Calculated properties

compound	space group	system	method	computed band gap [eV]	measured
ordered AlP<sub>0.5</sub>As<sub>0.5</sub>	R3m, No. 160	(11-20) surface, 17.9 Å film	GGA-PBEsol	0.94	-
ordered Hf<sub>0.5</sub>Ti<sub>0.5</sub>O<sub>2</sub>	P2<sub>1</sub>2<sub>1</sub>2, No. 18	(010) surface, 10.1 Å film	HSE	4.41	Hf0.5Ti0.5O2 (orthorhombic, Pbcn): optical gap = 3.42 eV (film, annealed, indirect allowed transition, XPS Hf:Ti 0.38:0.62, optical absorption)
HfSnO<sub>4</sub>	Pmma, No. 51	-	GGA-PBE	2.80	-
SnPtS<sub>4</sub>	-	2D sheet	HSE	2.16	-
GeTiO<sub>4</sub>	P-42<sub>1</sub>m, No. 113	(100) surface, 4.6 Å film	GGA-PBE	2.94	-
HfTiSi<sub>2</sub>O<sub>8</sub>	Imm2, No. 44	-	GW (G0W0@PBEsol)	3.95	-
BiSb<sub>5</sub>Te<sub>9</sub>	Cm, No. 8	-	PBE+D4	0.18	-
wurtzite magnesium telluride	P6<sub>3</sub>mc, No. 186	(10-10) surface, 15.8 Å film	HSE06@PBE	3.27	bulk MgTe (β, wurtzite, P63mc): band gap = 3.49 eV (direct)